Calculated properties

When Mg at the Σ9 (221)[1-10] symmetric tilt grain boundary in fcc Ir (substituting for Ir, 2.25 solute atoms per nm²) is calculated with PBEsol + Landauer transport (remark: the same calculation in r2SCAN missed its lab check on pure metals' clean boundaries; may not be converged), the increase in resistance-area product over the clean boundary is 0.158 fΩ m², the ASR (area-specific resistance) is 0.768 fΩ m², the average electron reflection coefficient is 60.3 % and the G/A (Landauer) is 0.7851 ×10¹⁵ S/m².
When the Ni-doped Σ9 (114)[1-10] symmetric tilt grain boundary in bcc W (substituting for W, 1.17 solute atoms per nm²) is calculated with PBEsol + Landauer transport (remark: the same calculation in r2SCAN missed its lab check on pure metals' clean boundaries; the functionals differ widely on the added resistance; may not be converged), the increase in resistance-area product over the clean boundary is 0.040 fΩ m², the ASR (area-specific resistance) is 1.27 fΩ m², the average electron reflection coefficient is 54.7 % and the G/A (Landauer) is 0.4321 ×10¹⁵ S/m².